Computed values

Compound, Space group, Case, Functional, Result
cinnabar CdTe, P3121, "+2.4% biaxial strain in the (10-10) plane, other dimensions held", r2SCAN, wavenumber of the lowest-lying optical phonon at the Brillouin zone centre (negative if imaginary) 24.10 cm-1
Lu10CuAu, I4/mmm, -, PET-OMat-S (machine-learned potential), wavenumber of the lowest-lying optical phonon at the Brillouin zone centre (negative if imaginary) 39.20 cm-1
Heusler NbRu₂Al, -, +0.8% uniaxial strain along [001], HSE06, wavenumber of the lowest-lying optical phonon at the Brillouin zone centre (negative if imaginary) 207.0 cm-1
HgCdSe₂, P3m1, -, PBEsol, wavenumber of the lowest-lying optical phonon at the Brillouin zone centre (negative if imaginary) 20.41 cm-1
MgCd₂HgTe₄, Pm, at 4 GPa, HSE06, wavenumber of the lowest-lying optical phonon at the Brillouin zone centre (negative if imaginary) 15.78 cm-1
CdAl₂SiN₄, I4̄2m, at 10 GPa, PET-MAD-S 1.6 (machine-learned potential), wavenumber of the lowest-lying optical phonon at the Brillouin zone centre (negative if imaginary) 184.7 cm-1
V5Ni, Cmmm, at 3 GPa, PBEsol, wavenumber of the lowest-lying optical phonon at the Brillouin zone centre (negative if imaginary) 147.9 cm-1
Ba3Ti2O7, Fmm2, "-2.25% uniaxial strain along [010], other dimensions held", PBEsol, wavenumber of the lowest-lying optical phonon at the Brillouin zone centre (negative if imaginary) 77.87 cm-1; direction-averaged optical dielectric constant 5.542; zero-frequency electronic refractive index (directional average) 2.354
Nb₂O₂IBr₃, P1, +1% uniaxial strain along [010], CHGNet 0.3.0+D3(BJ) (machine-learned potential), wavenumber of the lowest-lying optical phonon at the Brillouin zone centre (negative if imaginary) -37.50 cm-1
Ti3NbGa2N2, P3m1, -, SevenNet-0 (machine-learned potential), wavenumber of the lowest-lying optical phonon at the Brillouin zone centre (negative if imaginary) 60.34 cm-1
VPdNi₂Ge₂, P4mm, at 5 GPa, PET-OMAD-S (machine-learned potential), wavenumber of the lowest-lying optical phonon at the Brillouin zone centre (negative if imaginary) 89.30 cm-1
Be₃Hg₂ZnSe₆, P3m1, on the lattice of Be3Hg2ZnS6, SevenNet-l3i5+D3(BJ) (machine-learned potential), wavenumber of the lowest-lying optical phonon at the Brillouin zone centre (negative if imaginary) -31.43 cm-1
4H-Ag, -, -, r2SCAN, wavenumber of the lowest-lying optical phonon at the Brillouin zone centre (negative if imaginary) 49.53 cm-1
Sc₃InY₂N₆, Pmmm, -, PBEsol, wavenumber of the lowest-lying optical phonon at the Brillouin zone centre (negative if imaginary) 47.80 cm-1
NiSi₂P₃, Imm2, +2% uniaxial strain along [100], PBEsol, wavenumber of the lowest-lying optical phonon at the Brillouin zone centre (negative if imaginary) 129.6 cm-1
ScPtRhIn, F4̄3m, -, r2SCAN, wavenumber of the lowest-lying optical phonon at the Brillouin zone centre (negative if imaginary) 104.4 cm-1